Simulation summary

S2Sb6Se3Te4 (space group Cm); PET-OMat-S+D3(BJ) (machine-learned potential); arithmetic mean of the Voigt and Reuss shear moduli 16.78 GPa; modulus of elasticity (Hill average) 42.73 GPa
Bi2CdO6 (space group P4_2/mnm); MACE-MPA-0 (machine-learned potential); arithmetic mean of the Voigt and Reuss shear moduli 44.60 GPa; modulus of elasticity (Hill average) 117.4 GPa; C11 129.1 GPa; C12 85.32 GPa; C13 83.55 GPa; C33 219.2 GPa
CGe11 (space group Cm); PET-OMAD-S (machine-learned potential); arithmetic mean of the Voigt and Reuss shear moduli 42.44 GPa; modulus of elasticity (Hill average) 106.4 GPa; Poisson's ratio (Hill) 0.253; empirical Vickers hardness estimate 6.409 GPa; longitudinal acoustic velocity (polycrystalline average) 4.868 km s⁻¹; isotropic aggregate VS 2.799 km s⁻¹
Ni2AuSn (space group Pm-3m); MACE-MPA-0 (machine-learned potential); arithmetic mean of the Voigt and Reuss shear moduli 30.57 GPa; modulus of elasticity (Hill average) 85.64 GPa; highest Γ-point phonon frequency of the simulation cell 192.6 cm^-1; E − E(Fm-3m ordering) 52.91 meV per atom
Bi2OSr4 (space group I4/mmm); DFT-PBE; arithmetic mean of the Voigt and Reuss shear moduli 25.14 GPa; modulus of elasticity (Hill average) 61.81 GPa; C11 78.17 GPa; C12 19.31 GPa; C13 20.66 GPa
4H diamond (C) (space group P6_3/mmc); GFN1-xTB (tight binding); arithmetic mean of the Voigt and Reuss shear moduli 510.9 GPa; modulus of elasticity (Hill average) 1160 GPa; C11 1250 GPa; C12 215.3 GPa; C13 114.2 GPa; C33 1381 GPa; vs measured: C (diamond, Fd-3m): shear modulus = 534.3 GPa (Brillouin scattering), Young's modulus = 1180 GPa (polycrystal, CVD diamond)
AlInPSb (space group R3m), at 3 GPa; DFT-r2SCAN; arithmetic mean of the Voigt and Reuss shear moduli 32.83 GPa; modulus of elasticity (Hill average) 85.69 GPa; C11 124.9 GPa; C12 51.00 GPa; C13 43.53 GPa
perovskite F3MnRb; LDA+U; arithmetic mean of the Voigt and Reuss shear moduli 33.50 GPa; modulus of elasticity (Hill average) 87.60 GPa; maximum atom-resolved spin moment 4.600 μ_B; Poisson's ratio (Hill) 0.307; longitudinal acoustic velocity (polycrystalline average) 5.132 km s⁻¹; isotropic aggregate VS 2.706 km s⁻¹; vs measured: shear modulus = 34.1 GPa (perovskite (cubic), 295 K, Hill average from single-crystal constants, ultrasonic pulse), Poisson's ratio = 0.283 (perovskite (cubic), 295 K, Hill average from single-crystal constants, ultrasonic pulse), longitudinal speed of sound = 5.109 km/s (perovskite (cubic), 295 K, Hill average from single-crystal constants, ultrasonic pulse), transverse speed of sound = 2.81 km/s (perovskite structure, polycrystal)
Na2O4Te (space group Fddd); SevenNet-l3i5 (machine-learned potential); arithmetic mean of the Voigt and Reuss shear moduli 12.82 GPa; modulus of elasticity (Hill average) 33.46 GPa; Poisson's ratio (Hill) 0.305; longitudinal acoustic velocity (polycrystalline average) 3.619 km s⁻¹; isotropic aggregate VS 1.918 km s⁻¹; Debye temperature (elastic) 252.4 K
ordered W0.375Mo0.625N (space group P-3m1); PET-OMat-S (machine-learned potential); arithmetic mean of the Voigt and Reuss shear moduli 205.5 GPa; modulus of elasticity (Hill average) 518.0 GPa; C11 606.6 GPa; C12 241.9 GPa; C13 206.9 GPa; C33 725.4 GPa
Y2ScGaN4 (space group I4/mmm); SevenNet-l3i5 (machine-learned potential); arithmetic mean of the Voigt and Reuss shear moduli 96.28 GPa; modulus of elasticity (Hill average) 243.2 GPa; C11 309.9 GPa; C12 99.79 GPa; C13 120.5 GPa; C33 244.8 GPa
Ca2H6Os (space group Fm-3m); MACE-MPA-0 (machine-learned potential); arithmetic mean of the Voigt and Reuss shear moduli 41.15 GPa; modulus of elasticity (Hill average) 100.7 GPa; C11 117.8 GPa; C12 31.92 GPa; C44 40.01 GPa; Poisson's ratio (Hill) 0.223